[r²SCAN+rVV10] surface-hydroxylated m-HfO2(-111) (2.3 OH_t and 2.3 OH_br per nm²), surface O atom (bonded to 3 Hf, and to Hf of the adsorbate; 1.5 Å below the adsorbate-free surface's top heavy atom) beside the adsorbed product of the step O-HfCl3* + H2O → O-HfCl2(OH)* + HCl (earlier: HfCl4 binds at O-H and loses Cl as HCl), at a coverage of 0.76/nm² (remark: the product may have lower forms): minimum O–Hf bond length = 2.13 Å, largest bonded O–Hf distance = 2.24 Å, O–Hf bond length to the adsorbate = 2.26 Å